Simulation summary

| compound | space group | case | method | remark | cross-section at the first peak of the O K edge by the Bethe-Salpeter equation [Mb] |
|---|---|---|---|---|---|
| Zr3GeO8 | I-42m | - | the Bethe-Salpeter equation for an X-ray absorption spectrum (on r2SCAN's bands) | at one of O's 2 sites | 1.46 |
| LiLuO8W2 | P2/c | - | the Bethe-Salpeter equation for an X-ray absorption spectrum (on r2SCAN's bands) | at one of O's 4 sites | 1.80 |
| hexagonal InGaO3 | P63/mmc | - | the Bethe-Salpeter equation for an X-ray absorption spectrum (on r2SCAN's bands) | - | 2.20 |
| hafnium tungstate | C2/c | - | the Bethe-Salpeter equation for an X-ray absorption spectrum (on r2SCAN's bands) | at one of O's 4 sites | 1.32 |
| zinc chromate(VI) | Cmcm | - | the Bethe-Salpeter equation for an X-ray absorption spectrum (on r2SCAN's bands) | at one of O's 2 sites | 3.08 |
| Mg3Nb2O8 | C2/m | - | the Bethe-Salpeter equation for an X-ray absorption spectrum (on r2SCAN's bands) | at one of O's 3 sites | 1.47 |
| TmMoO4F | P21/c | - | the Bethe-Salpeter equation for an X-ray absorption spectrum (on r2SCAN's bands) | - | 2.07 |
| P2Te2O9 | Cc | - | the Bethe-Salpeter equation for an X-ray absorption spectrum (on r2SCAN's bands) | at one of O's 9 sites | 1.37 |
| Mg4ZnO5 | I4/m | - | the Bethe-Salpeter equation for an X-ray absorption spectrum (on r2SCAN's bands) | at one of O's 2 sites | 0.79 |
| Ba2InO3Cl | P4/nmm | - | the Bethe-Salpeter equation for an X-ray absorption spectrum (on r2SCAN's bands) | at one of O's 2 sites | 1.55 |
| Dy3BiO3 | C2/m | - | the Bethe-Salpeter equation for an X-ray absorption spectrum (on r2SCAN's bands) | at one of O's 3 sites | 2.16 |
| α-O5TiY2 | - | element: O, site: O2 | the Bethe-Salpeter equation for an X-ray absorption spectrum (on r2SCAN's bands) | at one of O's 5 sites | 1.30 |
| brownmillerite Sr2In2O5 | Ima2 | - | the Bethe-Salpeter equation for an X-ray absorption spectrum (on r2SCAN's bands) | at one of O's 3 sites | 1.54 |
| Hf3O8Sn | P1 | - | the Bethe-Salpeter equation for an X-ray absorption spectrum (on r2SCAN's bands) | at one of O's 8 sites | 1.39 |
| Ba5OS4 | I4 | - | the Bethe-Salpeter equation for an X-ray absorption spectrum (on r2SCAN's bands) | - | 1.92 |
| post-perovskite CaO3Pt | - | - | the Bethe-Salpeter equation for an X-ray absorption spectrum (on r2SCAN's bands) | at one of O's 2 sites | 3.26 |
| Ca4OP2 | I4/mmm | - | the Bethe-Salpeter equation for an X-ray absorption spectrum (on r2SCAN's bands) | - | 2.10 |
| magnesium chromate(VI) | Cmcm | - | the Bethe-Salpeter equation for an X-ray absorption spectrum (on r2SCAN's bands) | at one of O's 2 sites | 3.09 |
| calcium metastannate | R-3 | - | the Bethe-Salpeter equation for an X-ray absorption spectrum (on r2SCAN's bands) | - | 1.65 |
| mullite-type Al4Bi2O9 | - | - | the Bethe-Salpeter equation for an X-ray absorption spectrum (on r2SCAN's bands) | - | 1.19 |
| Lu3CuO6 | P-1 | - | the Bethe-Salpeter equation for an X-ray absorption spectrum (on r2SCAN's bands) | at one of O's 3 sites | 1.54 |
| trigonal yttrium oxide fluoride | - | - | the Bethe-Salpeter equation for an X-ray absorption spectrum (on r2SCAN's bands) | - | 1.95 |
| N-diniobium pentoxide | C2/m | - | the Bethe-Salpeter equation for an X-ray absorption spectrum (on r2SCAN's bands) | at one of O's 20 sites | 1.83 |
| BaSnTeO6 | P312 | - | the Bethe-Salpeter equation for an X-ray absorption spectrum (on r2SCAN's bands) | - | 1.59 |
| PbZrO4 | P2/c | - | the Bethe-Salpeter equation for an X-ray absorption spectrum (on r2SCAN's bands) | at one of O's 2 sites | 1.26 |
| berlinite-type gallium(III) phosphate | - | - | the Bethe-Salpeter equation for an X-ray absorption spectrum (on r2SCAN's bands) | at one of O's 2 sites | 0.72 |
| AuIn3O6 | C2/m | - | the Bethe-Salpeter equation for an X-ray absorption spectrum (on r2SCAN's bands) | at one of O's 2 sites | 1.45 |
| NaLa(SO4)2 | P-1 | - | the Bethe-Salpeter equation for an X-ray absorption spectrum (on r2SCAN's bands) | at one of O's 8 sites | 2.64 |
| ordered Mg0.75Cd0.25O | Pmn21 | - | the Bethe-Salpeter equation for an X-ray absorption spectrum (on r2SCAN's bands) | at one of O's 3 sites | 0.85 |
| Mg6GeO8 | Fm-3m | - | the Bethe-Salpeter equation for an X-ray absorption spectrum (on r2SCAN's bands) | - | 0.87 |
| zircon lutetium vanadate | - | - | the Bethe-Salpeter equation for an X-ray absorption spectrum (on r2SCAN's bands) | - | 2.00 |
| hexagonal perovskite barium nickel trioxide | - | - | the Bethe-Salpeter equation for an X-ray absorption spectrum (on r2SCAN's bands) | - | 3.77 |